Simulation summary

[PET-MAD-S 1.6 (machine-learned potential)] carbon (C), two-dimensional (2D) nanosheet, both in-plane lattice constants changed by -3%: energy relative to the unstrained cell = 67.91 meV/atom, mean in-plane stress, positive in tension = -15.76 N/m